First-principles data

Task: estimate the AM05 result for CeB6 [Pm-3m].
Answer: shear modulus (isotropic average) 121 GPa, tensile modulus (isotropic) 296 GPa, isotropic Poisson's ratio 0.223, elastic stiffness coefficient c11 503 GPa, elastic stiffness coefficient c12 16.1 GPa and elastic stiffness coefficient c13 16.1 GPa
As measured, it has a C11 of 508 GPa (CsCl-type) and a C12 of 16 GPa (single crystal, 200 K, ultrasonic).

Q: What does rVV10 give for L21 Rh2MnSn?
A: The enthalpy of formation is -0.35 eV per atom.